crystal, space group, system, theory, remark, result
"SiH₃Cl* → SiH₂Cl* + H* over RuSi(110) in the CsCl structure type, Ru/Si-terminated, carrying 2.1 TMM/nm²", -, "0.97 nm² cell, tmm: trimethylenemethane", optB88-vdW//rev-vdW-DF2, the same calculation in rev-vdW-DF2 missed its lab check on clean surfaces' barriers, "activation energy of the reverse reaction from the separately adsorbed products 0.46 eV; apparent activation barrier, referenced to the gas-phase reactant -1.32 eV"
zero-bias MIM junction of FE Hf₀.₅Zr₀.₅O₂(111) (Pca2_1) with Ru(0001) on both sides, -, "6 cation planes thick, ordered alloy, hcp Ru strained to fit the film, abrupt single-domain model, polarization counted from cubic fluorite, with Ta in place of the metal of the electrode's first plane at its top interface", PBEsol with a finer k-mesh on r²SCAN+rVV10 geometries, not checked against measurements; an electrode reconstructed, ΔE (P_up state minus P_down state) 0.16 J m-2
TS of the ligand exchange GeCl₄(g) + Ga(CH₃)₃(g) → GeCl₃CH₃(g) + Ga(CH₃)₂Cl(g), -, on the singlet potential energy surface, ωB97X-D3(BJ), -, breaking germanium–chlorine bond distance 2.23 Å; order of the breaking germanium-chlorine bond from Mayer analysis 0.78; breaking gallium–carbon bond distance 2.11 Å; order of the breaking gallium-carbon bond from Mayer analysis 0.60; r_Ge–C (forming bond) 2.41 Å; forming-bond Ge-C Mayer BO 0.51
SiHCl₃ on the Si-terminated (111) facet of TiSi₂ (C54 structure) after preadsorption of 8.8 CH₃ per nm², -, 1.36 nm² surface supercell, rev-vdW-DF2, the surface itself rearranges; may include a further rebuilding of the surface, length of the longest Cl-Si bond within the adsorbed species 2.05 Å; Si–H bond length in the adsorbate 1.48 Å
atomic nickel adsorbed on suspended monolayer 2H-WS₂ subjected to 4% equibiaxial tension, -, -, r²SCAN+rVV10, not checked against measurements, binding energy of the free neutral atom to the sheet (positive if bound) 3.14 eV
the gas-phase oxidative addition Ir(acac)(cod) + N2H4 → Ir(acac)(NH2)2(cod), -, "acac: acetylacetonate, cod: 1,5-cyclooctadiene", ωB97X-D3(BJ), -, atomic charge of Ir in the first reactant from Hirshfeld population analysis 0.20 e; reactive nitrogen–nitrogen bond length in the second reactant 1.42 Å; Mayer bond order for the N-N bond of the second reactant that undergoes reaction 1.08; reaction-site N charge in the second reactant from Hirshfeld population analysis -0.23 e
Al(Me-amd)I2 adsorbed on Al/Cu-terminated η2-CuAl(001) (axes b < c < a), -, "Me-amd: N,N'-dimethylacetamidinate", detailed balance with unit sticking on rev-vdW-DF2, this method missed its lab check on binding energies, log10(k_des/s⁻¹) at 200 °C -7.1; log10(k_des/s⁻¹) at 300 °C -2.1; log10(k_des/s⁻¹) at 400 °C 1.4
reaction Ru(cymene)(chd)* → Ru(cymene)* + chd* on Ru(0001) precovered with 5.7 CO per nm², -, "1.59 nm² cell, chd: 1,3-cyclohexadiene, cymene: p-cymene", rev-vdW-DF2, "this method missed its lab check on clean surfaces' barriers; the barrier may be too high, as the path starts above the reactants' lowest state; the path may rise further; any barrier to entering the layer is left out; only an estimate, as no saddle converged", "apparent activation barrier, referenced to the gas-phase reactant -0.51 eV"
"AlN(10-10), with one NH2 on each top Al and one H on each top N", -, "etch step *Al + *NH + HF(g) + HF(g) → *Al-F + *NH-H + HF(g) (HF splitting its H-F bond over Al and NH, with a second HF as the proton's relay), 0.93 nm² cell", r²SCAN+rVV10, -, theoretical energy gap E_g of the thin slab with its surface states prior to the reaction 4.14 eV
Si-N cleavage reaction in silicon nitride wet etching by aqueous HF₂⁻ (model cluster Si(OH)₃-NHSiH₃), -, "2 additional explicit H₂O, etchant at 1 mol L⁻¹, associative reaction path", ωB97M-V/SMD//B3LYP-D4, this method missed its lab check; ωB97M-V's Si-N barriers are far below those from measured etch rates, gas-phase electronic term ΔE‡_gas of the Gibbs energy of activation at 25 °C -21.7 kJ/mol; continuum solvation contribution to the Gibbs energy of activation at 25 °C 16.7 kJ/mol; zero-point component ΔE_ZPE of the Gibbs activation energy at 25 °C 6.7 kJ/mol; thermal enthalpy contribution to ΔG‡ at 25 °C -3.9 kJ/mol; activation entropy term −TΔS‡ at 25 °C 56.8 kJ/mol
IrAl, Pm-3m, "randomly placed interstitial N atoms, 6.1 per 100 lattice sites, begun on the site that a learned potential chose", r²SCAN on PBEsol geometries, the interstitials may not be on their most stable site; many interstitials left their starting site, DOS at E_F 0.15 states/(eV atom)
elementary step HCOOH* → HCOO* + H* on (CH₃)₃CN-covered Mo(110) with 1.7 preadsorbed (CH₃)₃CN per nm², -, 1.75 nm² surface supercell, harmonic transition-state theory on RPBE//rev-vdW-DF2, further bonds break past the saddle, log10 of the rate constant of the forward reaction in s⁻¹ at 200 °C 9.8; log10 of the rate constant of the forward reaction in s⁻¹ at 300 °C 10.4; log10 of the rate constant of the forward reaction in s⁻¹ at 400 °C 10.8; log10 of the backward rate constant in site⁻¹ s⁻¹ at 300 °C and unit coverages -1.4